Calculated properties

[DFT-PBEsol] ordered Ba0.5Sr0.5Au5 [P6/mmm], -1.6% uniaxial strain along [0001]: mass density = 14.48 g/cm³, mean lateral strain ε_lat = 0.705 %
[DFT-PBEsol] VN [P63mc]: mass density = 5.191 g/cm³, mean nearest-neighbor separation = 1.851 Å, unit-cell parameter a = 2.968 Å, c lattice constant = 5.446 Å, minimum distance from V to any other atom = 1.851 Å; vs observed: VN (phase not stated): density = 6.13 g/cm³ (cubic)